| crystal | case | functional | remark | magnitude of ΔE between the domains on either side of the wall [eV] |
|---|---|---|---|---|
| polar orthorhombic Pca2₁ HfO$_2$ with Al on an Hf site paired with a vacant O site at the 180° domain wall on (100) | with the tetragonal pattern reversed and the polar layers in register, charge +1, defect at (0, 0, 0) and (0.25, -0.25, 0.25) of the non-polar parent's cell, 3-fold O site, one defect per 51 Å² of wall | PBEsol on r²SCAN+rVV10 geometries | not checked against measurements; the defect changes its form as the wall passes; uncorrected for its images' field, which can attract the wall | 0.018 |